Calculations on a substitutional Fe impurity at the Ga site (site 4 of 4) in ordered GaSe0.75S0.25 (P3m1) (doped at 1 in 16, biaxially strained by +2% in the (0001) plane) with PBE+D3(BJ) (remark: doubtful) yield a total spin magnetic moment of the cell of 3 Bohr magnetons. Calculations on the (010) surface of cotunnite (PbCl2) (Pnma) (6.7 Å film) with PBEsol yield a surface energy γ of 0.18 J/m². Calculations on Sr4Ti2TaNbO12 (I4/mmm) with MACE-MPA-0 (machine-learned potential) yield a ΔEf of -3.16 eV atom⁻¹. Calculations on a substitutional Pt impurity at the Fe site in C15 ZrFe2 (sublattice concentration 1/16) with PBEsol yield an a-axis lattice constant of 6.955 Å, a mean dopant–neighbour distance over the 6 closest atoms of 2.544 Å and a relative variation of the volume per atom of 1.494 %. With PBEsol, we obtain for the (100) surface of TaMo (Cmmm) (9.6 Å film) a density of states N(E) averaged over approximately EF ± 0.2 eV of 1.220 states/eV per atom. Calculations on a KYS2(11-20) slab (R-3m) (6.1 Å slab) with HSE06 yield an electron affinity (EA) of 2.02 eV. With PBE, we obtain for a substitutional As impurity at the Si site (site 6 of 6) in CSi3 (P3m1) (sublattice concentration 1/24) a substitutional energy of 0.49 eV. Calculations on Hf4Zr4SiCN6 (P2/m) with PBEsol yield a density of states N(E) averaged over approximately EF ± 0.4 eV of 0.315 states/eV per atom.